First-principles data

crystal & symmetry & system & functional & result & experiment \\
\hline
orthorhombic silver magnesium vanadium fluoride (AgMgVF$_{6}$) & Imma & - & DFT-r2SCAN & mass per unit volume 3.62 g/cm3; energy relative to the most stable decomposition products 59 meV atom⁻¹; cohesive energy per atom 4.59 eV/atom & - \\
monoclinic Na$_{4}$MgGe$_{2}$Se$_{6}$ & C2 & - & DFT-r2SCAN & mass per unit volume 3.87 g/cm3; energy relative to the most stable decomposition products -9 meV atom⁻¹; cohesive energy per atom 3.28 eV/atom & - \\
TlAg2(CN)3 & Cm & - & DFT-r2SCAN & mass per unit volume 4.57 g/cm3; cohesive energy per atom 4.61 eV/atom & - \\
orthorhombic tantalum nickel silicide (Ta$_{2}$NiSi$_{2}$) & Immm & - & DFT-r2SCAN & mass per unit volume 11.37 g/cm3; energy relative to the most stable decomposition products -37 meV atom⁻¹; cohesive energy per atom 6.68 eV/atom; N(E$_{F}$) 0.20 per eV per atom & - \\
monoclinic W-Mo-Rh-Zn compound WMo$_{2}$Rh$_{6}$Zn & P2$_{1}$/m & no spin & DFT-r2SCAN & mass per unit volume 12.43 g/cm3; cohesive energy per atom 5.56 eV/atom; N(E$_{F}$) 0.55 per eV per atom & - \\
hexagonal cerium boride (CeB$_{2}$) & P6/mmm & - & DFT-PBE & mass per unit volume 7.26 g/cm3; energy relative to the most stable decomposition products 31 meV atom⁻¹; cohesive energy per atom 6.12 eV/atom; N(E$_{F}$) 0.72 per eV per atom & - \\
tetragonal beryllium arsenide (Be$_{3}$As$_{2}$) & I4$_{1}$/acd & - & DFT-r2SCAN & mass per unit volume 3.96 g/cm3; energy relative to the most stable decomposition products -28 meV atom⁻¹; cohesive energy per atom 3.60 eV/atom & - \\
hexagonal calcium nickel zinc phosphide (Ca$_{2}$NiZnP$_{2}$) & P$\bar{6}$m2 & - & DFT-PBE & mass per unit volume 3.82 g/cm3; energy relative to the most stable decomposition products 68 meV atom⁻¹; cohesive energy per atom 3.61 eV/atom; N(E$_{F}$) 0.42 per eV per atom & - \\
Mg3(PO4)2 & R-3m & - & DFT-r2SCAN & mass per unit volume 3.44 g/cm3; energy relative to the most stable decomposition products 94 meV atom⁻¹; cohesive energy per atom 5.43 eV/atom & Mg3(PO4)2 (farringtonite, P21/c): density = 2.74 g/cm³ (measured specific gravity) \\
monoclinic Na$_{2}$BeB$_{2}$O$_{5}$ & C2/c & - & DFT-PBEsol & mass per unit volume 2.49 g/cm3 & - \\
orthorhombic Eu-Pd-Pt compound Eu$_{4}$PdPt$_{3}$ & Pmm2 & - & DFT-r2SCAN & mass per unit volume 11.07 g/cm3; energy relative to the most stable decomposition products -5 meV atom⁻¹; cohesive energy per atom 4.70 eV/atom; N(E$_{F}$) 1.21 per eV per atom & - \\
orthorhombic KFeSi$_{2}$O$_{6}$ & Fdd2 & - & r²SCAN+U & mass per unit volume 2.59 g/cm3 & KFeSi2O6 (Fe-leucite, I41/a): density = 2.695 g/cm³ (X-ray density) \\
hexagonal SrAs$_{2}$O$_{6}$ & P6$_{3}$/mcm & - & DFT-r2SCAN & mass per unit volume 4.94 g/cm3; energy relative to the most stable decomposition products -94 meV atom⁻¹; cohesive energy per atom 4.67 eV/atom & - \\
tetragonal Yb$_{4}$Sb$_{2}$O & I4/mmm & - & DFT-r2SCAN & mass per unit volume 9.16 g/cm3; energy relative to the most stable decomposition products -44 meV atom⁻¹; cohesive energy per atom 4.09 eV/atom; N(E$_{F}$) 0.13 per eV per atom & - \\
Mn5FeAl2 & P-4m2 & - & r²SCAN+rVV10 & mass per unit volume 5.98 g/cm3; cohesive energy per atom 3.88 eV/atom; N(E$_{F}$) 0.43 per eV per atom & - \\
Ti3TcN & Pm-3m & - & DFT-r2SCAN & mass per unit volume 6.21 g/cm3; energy relative to the most stable decomposition products 206 meV atom⁻¹; cohesive energy per atom 5.90 eV/atom; N(E$_{F}$) 0.82 per eV per atom & - \\
Ba2BiInS5 & Cmc21 & - & r²SCAN+rVV10 & mass per unit volume 5.15 g/cm3; energy relative to the most stable decomposition products -21 meV atom⁻¹; cohesive energy per atom 4.30 eV/atom & density = 5.118 g/cm³ (single crystal, 293 K, X-ray density, single-crystal X-ray diffraction) \\
cubic Rh-Hg-Cd-Sn compound Rh$_{8}$Hg$_{2}$Cd$_{3}$Sn$_{3}$ & Pm$\bar{3}$m & - & DFT-r2SCAN & mass per unit volume 12.12 g/cm3; energy relative to the most stable decomposition products 33 meV atom⁻¹; cohesive energy per atom 3.87 eV/atom; N(E$_{F}$) 0.24 per eV per atom & - \\
tetragonal barium copper germanide (BaCu$_{2}$Ge$_{2}$) & I4/mmm & no spin & DFT-r2SCAN & mass per unit volume 6.78 g/cm3; cohesive energy per atom 3.86 eV/atom; N(E$_{F}$) 0.37 per eV per atom & - \\
Ba(OH)2·H2O & Pmc21 & - & DFT-PBE & mass per unit volume 3.19 g/cm3; energy relative to the most stable decomposition products 57 meV atom⁻¹; cohesive energy per atom 4.01 eV/atom & Ba(OH)2(H2O) (phase not stated): density = 3.743 g/cm³ (298 K) \\
hexagonal Li$_{4}$NbSe$_{2}$Cl$_{3}$ & P6$_{3}$/mmc & - & r²SCAN+rVV10 & mass per unit volume 3.78 g/cm3; energy relative to the most stable decomposition products 4 meV atom⁻¹; cohesive energy per atom 4.03 eV/atom & - \\
CsBaCo2O6 & P4/nmm, tetragonal & - & DFT-r2SCAN & mass per unit volume 6.19 g/cm3; energy relative to the most stable decomposition products 381 meV atom⁻¹; cohesive energy per atom 4.21 eV/atom; N(E$_{F}$) 0.58 per eV per atom & - \\
K5Co3O8 & I-4 & - & r²SCAN+U & mass per unit volume 2.98 g/cm3; energy relative to the most stable decomposition products 85 meV atom⁻¹ & - \\
monoclinic rubidium iron telluride (RbFeTe$_{2}$) & C2/m & - & r²SCAN+rVV10 & mass per unit volume 4.79 g/cm3; energy relative to the most stable decomposition products 9 meV atom⁻¹; cohesive energy per atom 3.31 eV/atom & - \\
ZnFe2O4 & R3m & - & DFT-r2SCAN & mass per unit volume 5.40 g/cm3; energy relative to the most stable decomposition products 32 meV atom⁻¹; cohesive energy per atom 4.81 eV/atom & ZnFe2O4 (franklinite, Fd-3m): density = 5.21 g/cm³ \\
BaSi2-type SrGe$_{2}$ & - & - & r²SCAN+rVV10 & mass per unit volume 4.85 g/cm3; energy relative to the most stable decomposition products 25 meV atom⁻¹; cohesive energy per atom 3.92 eV/atom & - \\
tetragonal LaRhPH & I4$_{1}$md & - & DFT-r2SCAN & mass per unit volume 7.20 g/cm3; cohesive energy per atom 4.87 eV/atom; N(E$_{F}$) 0.425 per eV per atom & - \\
cubic Li-Ag-Sn compound Li$_{2}$AgSn & F$\bar{4}$3m & - & DFT-r2SCAN & mass per unit volume 5.70 g/cm3; energy relative to the most stable decomposition products -28 meV atom⁻¹; cohesive energy per atom 2.69 eV/atom; N(E$_{F}$) 0.26 per eV per atom & - \\
hexagonal lithium scandium oxide (Li$_{3}$ScO$_{3}$) & P6$_{3}$/mcm & - & DFT-r2SCAN & mass per unit volume 2.38 g/cm3; cohesive energy per atom 4.99 eV/atom & - \\
HoPd4Au2Tl & I4/mmm, tetragonal & - & vdW-DF3-opt2 & mass per unit volume 14.24 g/cm3; energy relative to the most stable decomposition products 18 meV atom⁻¹; N(E$_{F}$) 0.17 per eV per atom & - \\
hexagonal AlPO$_{4}$ & P6$_{3}$ & - & DFT-r2SCAN & mass per unit volume 2.09 g/cm3; energy relative to the most stable decomposition products 13 meV atom⁻¹; cohesive energy per atom 5.90 eV/atom & AlPO4 (berlinite, P3121): density = 2.616 g/cm³ (X-ray cell) \\
orthorhombic Sm-Zn compound SmZn$_{3}$ & Cmcm & - & DFT-PBE & mass per unit volume 7.32 g/cm3; energy relative to the most stable decomposition products 36 meV atom⁻¹; N(E$_{F}$) 0.56 per eV per atom & - \\